crystal & system & functional & remark & result \\
\hline
2H-WSe$_{2}$ (P63/mmc) with a substitutional P_Se density of 6.7×10²⁰ cm⁻³ (2.08% of the Se sublattice) & bulk layered structure, periodically repeated neutral impurities, r2SCAN+rVV10 lattice of the pure host, spin-orbit coupling not included & TASK on r2SCAN+rVV10 geometries & the same calculation in HSE06 missed its lab check & theoretical energy gap change of the dopant-free host with an equal number of holes in a homogeneous neutralizing background 0.004 eV \\
Ge-doped AlAs (F-43m, 6.25% of As sites substituted, 1.4×10²¹ cm⁻³) & neutral dopants on a regular lattice, r2SCAN cell of the dopant-free crystal, SOC off & DFT-r2SCAN & the same calculation in HSE06 missed its lab check & theoretical energy gap change of the dopant-free host with an equal number of holes in a homogeneous neutralizing background 0.049 eV; optical effective mass for the same hole doping modelled by a uniform neutralising background instead of dopants 0.583 m_0; bare plasma frequency ω$_{p}$ of the pristine host at equal hole density in a uniform neutralising background 1.80 eV \\
γ-InSe (R3m) doped with Br on 3.12% of the Se sites (5.3×10²⁰ cm⁻³) & layered bulk crystal, neutral dopants repeated periodically, site touching 3 In in the upper half of its layer along z, lattice constants of the undoped crystal (r2SCAN+rVV10), site symmetry 3m, SOC excluded & TASK on r2SCAN+rVV10 geometries & the same calculation in HSE06 missed its lab check; another form is close in energy, and other methods may prefer it & theoretical E$_{g}$(charged) − E$_{g}$(neutral) for the undoped host with as many extra electrons in jellium -0.018 eV \\
ZnSe (F-43m) with Al on 6.25% of the Zn sites (1.4×10²¹ cm⁻³) & periodic array of neutral dopants, at the undoped r2SCAN lattice, no spin-orbit coupling & TASK on r2SCAN geometries & the same calculation in HSE06 missed its lab check & theoretical E$_{g}$(charged) − E$_{g}$(neutral) for the undoped host with as many extra electrons in jellium -0.075 eV \\
crystalline GaAlAs$_{2}$ (P-4m2) with 6.8×10²⁰ cm⁻³ of Mg impurities at 6.25% Al-site occupancy & ordered alloy, neutral dopants in a periodic supercell, undoped r2SCAN lattice parameters, without SOC & LAK on r2SCAN geometries & the same calculation in HSE06 missed its lab check & theoretical energy gap change of the dopant-free host with an equal number of holes in a homogeneous neutralizing background 0.009 eV; blue shift of the absorption edge of the undoped host at the same hole concentration in jellium 0.226 eV; optical effective mass for the same hole doping modelled by a uniform neutralising background instead of dopants 0.500 m_0; bare plasma frequency ω$_{p}$ of the pristine host at equal hole density in a uniform neutralising background 1.37 eV \\
R3m InGaZnO$_{4}$ with 11.1% of the Zn atoms replaced by P (1.4×10²¹ cm⁻³) & crystal with separate Ga and Zn layers, neutral dopants in a periodic supercell, undoped r2SCAN lattice parameters, C$_{s}$ site symmetry, without SOC & TASK on r2SCAN geometries & the same calculation in HSE06 missed its lab check; the host is distorted throughout the cell; another form is close in energy, and other methods may prefer it & theoretical E$_{g}$(charged) − E$_{g}$(neutral) for the undoped host with as many extra electrons in jellium -0.034 eV; optical band gap widening (undoped host, same electron concentration, jellium background) 1.243 eV; optical effective mass of the undoped host with the same number of electrons added in a jellium background 0.473 m_0; unscreened plasma energy ħω_p of the undoped host at the same electron density in jellium 1.99 eV \\
GaSb (F-43m) with Cd on 6.25% of the Ga sites (1.1×10²¹ cm⁻³) & periodic array of neutral dopants, at the undoped r2SCAN+rVV10 lattice, no spin-orbit coupling & LAK on r2SCAN geometries & the same calculation in HSE06 missed its lab check & theoretical energy gap change of the dopant-free host with an equal number of holes in a homogeneous neutralizing background -0.010 eV; blue shift of the absorption edge of the undoped host at the same hole concentration in jellium 0.694 eV; optical effective mass for the same hole doping modelled by a uniform neutralising background instead of dopants 0.356 m_0; bare plasma frequency ω$_{p}$ of the pristine host at equal hole density in a uniform neutralising background 2.06 eV \\
α-Ga$_{2}$O$_{3}$ (R-3c) doped with Si on 6.25% of the Ga sites (2.6×10²¹ cm⁻³) & neutral dopants on a regular lattice, r2SCAN cell of the dopant-free crystal, SOC off & HSE06 on r2SCAN geometries & this method missed its lab check & theoretical E$_{g}$(charged) − E$_{g}$(neutral) for the undoped host with as many extra electrons in jellium -0.249 eV; optical effective mass of the undoped host with the same number of electrons added in a jellium background 0.492 m_0; unscreened plasma energy ħω_p of the undoped host at the same electron density in jellium 2.70 eV \\
GaSb (F-43m) with Ca replacing 3.12% of the Ga atoms (5.5×10²⁰ cm⁻³) & periodic neutral doping, host r2SCAN-rVV10 lattice, site symmetry 3m, without spin-orbit coupling & LAK on r2SCAN geometries & the same calculation in HSE06 missed its lab check; another form is close in energy, and other methods may prefer it & theoretical energy gap change of the dopant-free host with an equal number of holes in a homogeneous neutralizing background -0.005 eV; blue shift of the absorption edge of the undoped host at the same hole concentration in jellium 0.466 eV; optical effective mass for the same hole doping modelled by a uniform neutralising background instead of dopants 0.326 m_0; bare plasma frequency ω$_{p}$ of the pristine host at equal hole density in a uniform neutralising background 1.52 eV \\
ZnSe (F-43m) with Br replacing 3.12% of the Se atoms (6.9×10²⁰ cm⁻³) & neutral dopants on a regular lattice, r2SCAN cell of the dopant-free crystal, SOC off & TASK on r2SCAN geometries & the same calculation in HSE06 missed its lab check & theoretical E$_{g}$(charged) − E$_{g}$(neutral) for the undoped host with as many extra electrons in jellium -0.043 eV \\
I-doped SnO$_{2}$ (P42/mnm, 2.08% of O sites substituted, 1.1×10²¹ cm⁻³) & periodic array of neutral dopants, undoped r2SCAN lattice, site symmetry m, no SOC & HSE06 on r2SCAN geometries & this method missed its lab check; another form is close in energy, and other methods may prefer it & theoretical E$_{g}$(charged) − E$_{g}$(neutral) for the undoped host with as many extra electrons in jellium -0.113 eV; optical band gap widening (undoped host, same electron concentration, jellium background) 1.437 eV; optical effective mass of the undoped host with the same number of electrons added in a jellium background 0.377 m_0; unscreened plasma energy ħω_p of the undoped host at the same electron density in jellium 2.05 eV \\
Si-doped AlAs (F-43m, 6.25% of As sites substituted, 1.4×10²¹ cm⁻³) & neutral dopants on a regular lattice, r2SCAN cell of the dopant-free crystal, SOC off & HSE06 on r2SCAN geometries & this method missed its lab check & theoretical energy gap change of the dopant-free host with an equal number of holes in a homogeneous neutralizing background 0.020 eV; optical effective mass for the same hole doping modelled by a uniform neutralising background instead of dopants 0.554 m_0; bare plasma frequency ω$_{p}$ of the pristine host at equal hole density in a uniform neutralising background 1.84 eV \\
Pmc21 MgZnO$_{2}$ doped with 1.3×10^21 cm^-3 Cl on O sites (3.12% substitution) & ordered alloy, periodic array of neutral dopants, site beside 2 Mg and 2 Zn, at the undoped r2SCAN lattice, site symmetry m, no spin-orbit coupling & DFT-r2SCAN & the same calculation in HSE06 missed its lab check; another form is close in energy, and other methods may prefer it & theoretical E$_{g}$(charged) − E$_{g}$(neutral) for the undoped host with as many extra electrons in jellium -0.030 eV; optical band gap widening (undoped host, same electron concentration, jellium background) 1.085 eV; optical effective mass of the undoped host with the same number of electrons added in a jellium background 0.505 m_0; unscreened plasma energy ħω_p of the undoped host at the same electron density in jellium 1.90 eV \\
Cl_O-doped cubic SrTiO$_{3}$ (Pm-3m) at 4.17% O-site occupancy (2.1×10^21 cm^-3) & neutral dopants on a regular lattice, r2SCAN cell of the dopant-free crystal, SOC off & TASK on r2SCAN geometries & the same calculation in HSE06 missed its lab check; forms that distort the whole host were lower & theoretical E$_{g}$(charged) − E$_{g}$(neutral) for the undoped host with as many extra electrons in jellium 0.203 eV; optical effective mass of the undoped host with the same number of electrons added in a jellium background 0.807 m_0; unscreened plasma energy ħω_p of the undoped host at the same electron density in jellium 1.89 eV \\
InGaZnO4 (R3m) with I on 1.56% of the O sites (7.7×10²⁰ cm⁻³) & crystal with Ga and Zn in separate layers, periodic array of neutral dopants, site beside 1 Ga and 3 Zn, at the undoped r2SCAN lattice, no spin-orbit coupling & LAK on r2SCAN geometries & the same calculation in HSE06 missed its lab check & theoretical E$_{g}$(charged) − E$_{g}$(neutral) for the undoped host with as many extra electrons in jellium 0.010 eV; optical band gap widening (undoped host, same electron concentration, jellium background) 0.990 eV; optical effective mass of the undoped host with the same number of electrons added in a jellium background 0.393 m_0; unscreened plasma energy ħω_p of the undoped host at the same electron density in jellium 1.64 eV \\
GaAs (F-43m) with Sn on 3.12% of the As sites (6.9×10²⁰ cm⁻³) & periodic array of neutral dopants, at the undoped r2SCAN lattice, no spin-orbit coupling & DFT-r2SCAN & the same calculation in HSE06 missed its lab check & theoretical energy gap change of the dopant-free host with an equal number of holes in a homogeneous neutralizing background 0.006 eV; blue shift of the absorption edge of the undoped host at the same hole concentration in jellium 0.422 eV; optical effective mass for the same hole doping modelled by a uniform neutralising background instead of dopants 0.411 m_0; bare plasma frequency ω$_{p}$ of the pristine host at equal hole density in a uniform neutralising background 1.52 eV \\